a free-standing (110) film of 6 cation layers cut from tetragonal (P42/nmc) ZrO2, indexed on a 3.6 × 3.6 × 5.2 Å cell, with 1 × (3 O replaced by 2 N) on each face per 26 Å² cell by one-shot HSE06 on r2SCAN+rVV10 orbitals and geometries (remark: not checked against measurements; it may have no barrier to the lower form; only metastable) => surface formation energy (mean of both faces, relative to the crystal and free NH3 and H2O at 0 K) 4.6 J/m^2, E − E_ref (ref.: bulk monoclinic P21/c with isolated NH₃ and H₂O at 0 K) 1356.2 meV per cation, energy to replace 3 O of the bare film with 2 N, using NH₃ and producing H₂O (negative if favored) 4.610 eV, ionization potential change ΔI compared with the bare slab (bulk valence band top to vacuum level, both faces averaged) -0.68 eV
a free-standing (010) film of 8 cation layers cut from monoclinic (P21/c) Hf0.5Zr0.5O2, Hf and Zr in alternate planes, bare by r2SCAN+rVV10 (remark: not checked against measurements) => surface formation energy (mean of both faces) 1.7 J/m^2, energy above the bulk monoclinic (P21/c) polymorph 354.1 meV per cation, unsigned vacuum potential jump ΔV_vac between opposite faces 0.03 eV
a free-standing (-111) film of 3 cation layers cut from monoclinic (P21/c) HfO2, with 4 × (O replaced by 2 F) on each face per 44 Å² cell by HSE06 on r2SCAN+rVV10 geometries (remark: not checked against measurements) => surface formation energy (mean of both faces, relative to the crystal and free HF and H2O at 0 K) -0.9 J/m^2, E − E_ref (ref.: bulk monoclinic P21/c with isolated HF and H₂O at 0 K) -426.8 meV per cation, energy of the exchange reaction between the bare film and HF, evolving H₂O, per O replaced by 2 F (negative if exothermic) -1.407 eV, unsigned vacuum potential jump ΔV_vac between opposite faces 0.00 eV, ionization potential change ΔI compared with the bare slab (bulk valence band top to vacuum level, both faces averaged) 2.78 eV